First-principles data

We ran DFT-PBEsol on Ag2SnGeCl6 (R3) and found that its ΔH_f is -0.73 eV/atom.

When Nb7MoC4 (P3m1) is calculated with DFT-PBEsol, the ΔH_f is -0.51 eV/atom.